Simulation summary

Li4SrCu3F12 (space group Im-3) by r2SCAN → net magnetization 0.17 T
Ni3Rh2Pt3 (space group Immm) by r2SCAN → net magnetization 0.62 T, degree of spin polarisation at the Fermi energy -51 %
Sr(BF4)3 (space group P6_3/m) by r2SCAN → net magnetization 0.053 T, degree of spin polarisation at the Fermi energy -100 %
Cs2TlPuBr6 (space group Pmmn) by r2SCAN+U → net magnetization 0.13 T